Simulation summary

crystal  symmetry  method  result
Al2Ni3  Fdd2  DFT-r2SCAN  ε_2^inter(3 eV) 11; ε_2^inter(5 eV) 9.8
Ru2MnMgC  P4/mmm  DFT-r2SCAN  ε_2^inter(3 eV) 16; ε_2^inter(5 eV) 7.5
Au6CuPd  P4/mmm  DFT-r2SCAN  ε_2^inter(0.5 eV) 37; ε_2^inter(0.75 eV) 14; ε_2^inter(1 eV) 7.5; ε_2^inter(1.25 eV) 6.9; ε_2^inter(1.5 eV) 9.1; ε_2^inter(2 eV) 9.3
Zn6Au2Rh  C2/m  DFT-r2SCAN  ε_2^inter(0.5 eV) 36; ε_2^inter(0.75 eV) 38; ε_2^inter(1 eV) 33; ε_2^inter(1.25 eV) 31; ε_2^inter(1.5 eV) 26; ε_2^inter(2 eV) 20
Al4Ru5Sc  P4/mmm  DFT-r2SCAN  ε_2^inter(3 eV) 12; ε_2^inter(5 eV) 8.4
PtRh3Ba2Sb4  P-4m2  DFT-r2SCAN  ε_2^inter(0.5 eV) 54; ε_2^inter(0.75 eV) 39; ε_2^inter(1 eV) 30; ε_2^inter(1.25 eV) 22; ε_2^inter(1.5 eV) 12; ε_2^inter(2 eV) 10
CsCl-type MgHo  -  DFT-r2SCAN  ε_2^inter(3 eV) 10; ε_2^inter(5 eV) 4.2
CaAg2Rb3Cl9  P-3m1  r²SCAN+rVV10  ε_2^inter(0.5 eV) 19; ε_2^inter(0.75 eV) 6.8; ε_2^inter(1 eV) 8.1; ε_2^inter(1.25 eV) 7.1; ε_2^inter(1.5 eV) 2.2; ε_2^inter(2 eV) 1.0
Ir2Sc3Y  Pmc21  DFT-r2SCAN  ε_2^inter(3 eV) 14; ε_2^inter(5 eV) 9.2
NiZrSiP  P4/nmm  DFT-r2SCAN  ε_2^inter(0.5 eV) 46; ε_2^inter(0.75 eV) 41; ε_2^inter(1 eV) 33; ε_2^inter(1.25 eV) 29; ε_2^inter(1.5 eV) 26; ε_2^inter(2 eV) 18
Pt3MgY2Ge4  P-4m2  DFT-r2SCAN  ε_2^inter(0.5 eV) 57; ε_2^inter(0.75 eV) 41; ε_2^inter(1 eV) 28; ε_2^inter(1.25 eV) 16; ε_2^inter(1.5 eV) 14; ε_2^inter(2 eV) 13
Ru2MgSi  Fm-3m  DFT-r2SCAN  ε_2^inter(3 eV) 15; ε_2^inter(5 eV) 6.7
Ba2Pd3AgIn4  P-4m2  DFT-r2SCAN  ε_2^inter(0.5 eV) 68; ε_2^inter(0.75 eV) 39; ε_2^inter(1 eV) 30; ε_2^inter(1.25 eV) 31; ε_2^inter(1.5 eV) 22; ε_2^inter(2 eV) 12
Ni5Ba2Ge4  C2/m  DFT-r2SCAN  ε_2^inter(0.5 eV) 53; ε_2^inter(0.75 eV) 31; ε_2^inter(1 eV) 21; ε_2^inter(1.25 eV) 18; ε_2^inter(1.5 eV) 16; ε_2^inter(2 eV) 13
Ir2CaSi2  P4/nmm  DFT-r2SCAN  ε_2^inter(3 eV) 10; ε_2^inter(5 eV) 6.0
Pb2BiAuTe2S3  Pmmn  r²SCAN+rVV10  ε_2^inter(0.5 eV) 0.11; ε_2^inter(0.75 eV) 0.69; ε_2^inter(1 eV) 12; ε_2^inter(1.25 eV) 17; ε_2^inter(1.5 eV) 8.4; ε_2^inter(2 eV) 8.1
PdPtCuIn  I-4m2  DFT-r2SCAN  ε_2^inter(0.5 eV) 34; ε_2^inter(0.75 eV) 17; ε_2^inter(1 eV) 15; ε_2^inter(1.25 eV) 15; ε_2^inter(1.5 eV) 16; ε_2^inter(2 eV) 15
PtRhNiCr  Pmmm  DFT-r2SCAN  ε_2^inter(0.5 eV) 61; ε_2^inter(0.75 eV) 39; ε_2^inter(1 eV) 35; ε_2^inter(1.25 eV) 34; ε_2^inter(1.5 eV) 34; ε_2^inter(2 eV) 40
PtAgTe4  P2/m  r²SCAN+rVV10  ε_2^inter(3 eV) 9.2; ε_2^inter(5 eV) 5.1
Al2Pd4ZrY  P-6m2  DFT-r2SCAN  ε_2^inter(0.5 eV) 86; ε_2^inter(0.75 eV) 33; ε_2^inter(1 eV) 19; ε_2^inter(1.25 eV) 16; ε_2^inter(1.5 eV) 11; ε_2^inter(2 eV) 8.9
BaIr2Zn5  Immm  DFT-r2SCAN  ε_2^inter(3 eV) 7.2; ε_2^inter(5 eV) 4.7
Cu3Se8  R-3  DFT-r2SCAN  ε_2^inter(0.5 eV) 40; ε_2^inter(0.75 eV) 21; ε_2^inter(1 eV) 14; ε_2^inter(1.25 eV) 10; ε_2^inter(1.5 eV) 6.6; ε_2^inter(2 eV) 4.0
LaSc2Zn  P4/mmm  DFT-r2SCAN  ε_2^inter(0.5 eV) 33; ε_2^inter(0.75 eV) 36; ε_2^inter(1 eV) 44; ε_2^inter(1.25 eV) 32; ε_2^inter(1.5 eV) 30; ε_2^inter(2 eV) 20
ReSmBa2O6  Fm-3m  DFT-r2SCAN  ε_2^inter(0.5 eV) 0.46; ε_2^inter(0.75 eV) 0.04; ε_2^inter(1 eV) 0.06; ε_2^inter(1.25 eV) 5.6; ε_2^inter(1.5 eV) 5.7; ε_2^inter(2 eV) 0.01
Ti4C2S  Cmcm  DFT-r2SCAN  ε_2^inter(3 eV) 12; ε_2^inter(5 eV) 9.5
AlTi4Si7  I-4m2  DFT-r2SCAN  ε_2^inter(3 eV) 20; ε_2^inter(5 eV) 16
InAu6Hf  C2/m  DFT-r2SCAN  ε_2^inter(3 eV) 14; ε_2^inter(5 eV) 6.7
Zr6MnSi2  P-62m  DFT-r2SCAN  ε_2^inter(3 eV) 14; ε_2^inter(5 eV) 9.6
HfTa3Cr8  P3m1  DFT-r2SCAN  ε_2^inter(3 eV) 24; ε_2^inter(5 eV) 10
CuIrRhTa  F-43m  DFT-r2SCAN  ε_2^inter(3 eV) 23; ε_2^inter(5 eV) 11
AlGaCuMg3Y3  P-6  DFT-r2SCAN  ε_2^inter(0.5 eV) 66; ε_2^inter(0.75 eV) 41; ε_2^inter(1 eV) 37; ε_2^inter(1.25 eV) 30; ε_2^inter(1.5 eV) 27; ε_2^inter(2 eV) 22
La2Pt5Ge  Cm  DFT-r2SCAN  ε_2^inter(3 eV) 13; ε_2^inter(5 eV) 9.0